DFT results

## orthorhombic PNCl2 in Cmc21, No. 36
DD-r2SCANH results
calculated band-gap energy: 8.1 eV